[hybrid DFT (HSE06)] PtPdAgGa intermetallic in No. 99, Al on the Ga site, 1 in 8: density of states within about 0.4 eV of the Fermi energy = 0.207 states/eV per atom
[DFT (r2SCAN)] Ru2CoNi3Al6 in P4mm, neutral Ni vacancy (next to 8 Al, 1 Co and 5 Ni), 48-atom cell: density of states within about 0.4 eV of the Fermi energy = 0.414 states/eV per atom
[BEEF-vdW] La2Rh3ZnGe4 in P-4m2, neutral Zn-on-Rh antisite (4-fold site), 30-atom cell: density of states within about 0.4 eV of the Fermi energy = 0.548 states/eV per atom
[SOGGA11] CaRhAl5 intermetallic in No. 123, Pb on the Al site (12-fold site), 1 in 20: density of states within about 0.4 eV of the Fermi energy = 0.331 states/eV per atom
[r2SCAN+SOC] Ta3V7Ge6 in P-62m, In substituting for Ge (next to 2 Ge, 2 Ta and 7 V), 1 in 12: density of states within about 0.4 eV of the Fermi energy = 0.617 states/eV per atom
[r2SCAN+D3(BJ)] Ta2Se (tantalum selenide) in No. 129, W on the Ta site (14-fold site), 1 in 16: density of states within about 0.4 eV of the Fermi energy = 0.565 states/eV per atom
[DFT (r2SCAN)] CaCu7O12 (calcium copper oxide) in No. 204, neutral H interstitial defect, 40-atom cell: density of states within about 0.4 eV of the Fermi energy = 0.373 states/eV per atom
[AM05] Sr2Zn4In3Ge (strontium zinc indium germanide) in No. 21: density of states within about 0.4 eV of the Fermi energy = 0.362 states/eV per atom
[HISS] Nb4ZnAlC2 (niobium zinc aluminum carbide) in No. 187, P on the C site, 1 in 8: density of states within about 0.4 eV of the Fermi energy = 0.370 states/eV per atom
[DFT (r2SCAN)] Co3Ga intermetallic in No. 225: density of states within about 0.4 eV of the Fermi energy = 0.885 states/eV per atom, degree of spin polarisation around EF = -65.23 %, largest on-site spin moment = 2.047 μ_B
[DFT (r2SCAN)] Ga5Al7 intermetallic in No. 12: density of states within about 0.4 eV of the Fermi energy = 0.366 states/eV per atom
[DFT (r2SCAN)] Ag9Ga2Sn intermetallic in No. 123, neutral Ag vacancy (site 2 of 4), 24-atom cell (remark: doubtful): density of states within about 0.4 eV of the Fermi energy = 0.338 states/eV per atom
[PBEsol+D3(BJ)-ATM] C7GeSi8 in No. 25: density of states within about 0.4 eV of the Fermi energy = 0.075 states/eV per atom
[DFT (PBEsol)] HfZrTi3N5 (hafnium zirconium titanium nitride) in No. 107, C on the N site (next to 1 Hf, 4 Ti and 1 Zr), 20% C: density of states within about 0.4 eV of the Fermi energy = 0.358 states/eV per atom
[hybrid DFT (HSE06)] CuTiGe (copper titanium germanide) in No. 62: density of states within about 0.4 eV of the Fermi energy = 0.425 states/eV per atom
[HSE03] AgAuIn4 intermetallic in No. 97 (remark: doubtful): density of states within about 0.4 eV of the Fermi energy = 0.314 states/eV per atom
[MS0] Ca4Cu3Zn in Pmm2, neutral C interstitial, 32-atom cell: density of states within about 0.4 eV of the Fermi energy = 0.540 states/eV per atom
[hybrid DFT (HSE06)] Ge5SiTa10 in No. 22, neutral Ge vacancy (10-fold site), 32-atom cell: density of states within about 0.4 eV of the Fermi energy = 0.250 states/eV per atom
[vdW-DF3-opt1] Sn3Ge2 (tin germanide) in No. 8, Sb on the Sn site (site 6 of 6), 1 in 18: density of states within about 0.4 eV of the Fermi energy = 0.452 states/eV per atom
[DFT (PBEsol)] V6PtNi in Pm-3, neutral Ni-on-Pt antisite, 32-atom cell: density of states within about 0.4 eV of the Fermi energy = 1.292 states/eV per atom
[hybrid DFT (HSE06)] CaGa3Al intermetallic in No. 107, Cd on the Al site, 1 in 9: density of states within about 0.4 eV of the Fermi energy = 0.216 states/eV per atom
[mBEEF] MnFe14Ga intermetallic in No. 65: density of states within about 0.4 eV of the Fermi energy = 0.872 states/eV per atom, degree of spin polarisation around EF = -50.97 %, largest on-site spin moment = 3.265 μ_B
[HSE12s] ScCoSn4 intermetallic in No. 69, Zn on the Co site, 1 in 4: density of states within about 0.4 eV of the Fermi energy = 0.453 states/eV per atom
[DFT (r2SCAN)] Nb24Al27Co intermetallic in No. 166: density of states within about 0.4 eV of the Fermi energy = 0.540 states/eV per atom